1. VCrIrSi (F-43m), (110) surface, 6.2 Å film: r2SCAN meta-GGA (remark: doubtful) work function 4.8 eV
2. Ga2Pd7Sc (I4/mmm, No. 139), (100) face, thickness t = 8.0 Å: HSE06 hybrid DFT work function 4.3 eV